Simulation summary

Within HSE06@PBE, YMgNa3Se4 [P-43m, cubic] is found to have a calculated bandgap energy of 2.97 eV.
Zr2MgO5 [Cmcm, orthorhombic] was studied in rigid-ion Morse (force field) (remark: without LO-TO splitting), where its highest-frequency Γ mode without LO–TO splitting equals 899 1/cm.
Within DFT (PBEsol), NbTiCrN3 [P-3m1, trigonal] is found to have a ΔH_f of -1.23 eV per atom.
Within rev-vdW-DF2, MnBiS3 [C2/m] is found to have a mass density of 5.525 g/cm3, a mean distance to the closest neighbouring atom of 2.408 Å, a unit cell dimension a of 6.411 Å, a unit-cell edge length b of 10.92 Å, a unit-cell edge length c of 6.577 Å and a lattice angle β of the conventional cell of 109.9 deg.
PbSi4C5 [I-4, tetragonal] was studied in DFT (PBEsol), where its Debye temperature from elastic constants equals 766.5 K.
Sn2ZrHfO8 [C2/m, monoclinic] was studied in DFT (PBE), where its ΔH_f equals -2.56 eV per atom.
Within DFT-LDA, CdPTe3 [C2/m, monoclinic] is found to have a calculated bandgap energy of 0.22 eV.
PtTaSi [F-43m, cubic] was studied in WC, where its ΔH_f equals -0.32 eV per atom.